First-principles data

single Co adatom at a triangular-microfacet step edge (B step) on the (111) face of Cu
functional: transition-state theory on RPBE with r2SCAN+rVV10's prefactor
remark: the same calculation in r2SCAN+rVV10 missed its lab check on barriers; the prefactor is assumed, and may be tenfold off
rate per path of descending the step by exchange (25 °C): 2.3e+10 s⁻¹
rate per path of descending the step by exchange (100 °C): 5.7e+10 s⁻¹

single Ir adatom at an A-type step on Ir(111) with 50% Ta in the edge row, at every other site
functional: transition-state theory on PBEsol with r2SCAN+rVV10's prefactor
remark: the same calculation in r2SCAN+rVV10 missed its lab check on barriers; the added element's arrangement is assumed; the prefactor is assumed, and may be tenfold off
rate per path of descending the step by exchange (25 °C): 1300 s⁻¹
rate per path of descending the step by exchange (100 °C): 94000 s⁻¹
rate per path of descending the step by exchange (250 °C): 1.2e+07 s⁻¹
rate per path of descending the step by exchange (400 °C): 1.9e+08 s⁻¹